Calculated properties

Zn5S3TeSe in P1, No. 1 by r2SCAN meta-GGA → hole mass (harmonic mean over directions) 0.397 m_e, highest zone-centre vibration of the computed cell 315.7 cm⁻¹, energy of mixing from Zn5S3Se2 and Zn5S3Te2 in the C2 structure 4.041 meV/atom
Ta5WLi4 in Cmmm, No. 65 by MACE-MPA-0 (machine-learned potential) (remark: doubtful: it relaxed to a cell whose proportions differ from the given one's by over 8%) → bulk modulus 39 GPa
Ba2PbSiSe6 in C2, No. 5 by WC → volume 30 Å³/atom
Ga4BAs5 in I-4m2, No. 119, uniaxial strain ε = +2% along [100] by r2SCAN meta-GGA → lowest optical phonon at the zone centre (negative if imaginary) 65.39 cm⁻¹
Cd5PbS4Se2 in P3m1, No. 156 by r2SCAN meta-GGA → electron effective mass 0.26 m_e
Ca3SnS4 in P4/mmm, No. 123, under an applied pressure of 6 GPa by HSE06 hybrid DFT → calculated band gap 0.4 eV
FrK2I2Cl in Cm, No. 8 by DFT (PBEsol) → mean electronic relative permittivity 2.871, long-wavelength refractive index (mean over directions) 1.694
NaScOsH6 in F-43m, No. 216 by HLE16 → electron effective mass 2.82 m_e
RbSc2Cl7 in Cmmm, No. 65, (001) biaxial strain, ε∥ = +3%, ε⊥ = 0 by r2SCAN meta-GGA → mean distance to the nearest neighbour 2.680 Å, shortest distance from Rb to its first shell of neighbours 3.542 Å, longest distance from Rb to its first shell of neighbours 3.542 Å
Co2ZrGe2 in I4/mmm by PBEsol+DMFT → largest lasting moment of a d shell in the paramagnet 0.190 μB, largest instantaneous moment of a d shell 1.392 μB, mass enhancement of the quasiparticles 1.322
ZnY3N in Pmmm, No. 47, keeping the MgY3N lattice by HSE12s (remark: without LO-TO splitting) → highest zone-center phonon 361 cm-1
BaHfS3 in R-3c by r²SCAN+D3(BJ)-ATM → static dielectric constant 53